Computed values

Within DFT (PBEsol), Ti2TaNbCu8 (#12) (+2% biaxial strain in the (010) plane) is found to have a volume of 13.4 Å³ per atom. YPdP (#216) was studied in DFT (PBEsol) (remark: without LO-TO splitting), where its highest zone-center phonon frequency equals 225 cm⁻¹. InAu2Sb (#166) (+1.6% uniaxial strain along [1-100]) was studied in r²SCAN+SOC, where its calculated band gap equals 0.00 eV. In4NP3 (#160) (+1% biaxial strain in the (0001) plane) was studied in BLYP (remark: doubtful: the average over energy may be far from the value at the Fermi level itself, and can even change the other way), where its density of states within about 0.2 eV of the Fermi level equals 0.058 states/eV per atom.